Simulation summary

AlAg₅ [P4/mmm], neutral vacancy on the silver sublattice (V_Ag) (site 3 of 3), silver-rich, 24 atoms/cell | mBEEF (remark: doubtful: it includes the strain energy of another functional's geometry) | defect formation enthalpy ΔHf 0.67 eV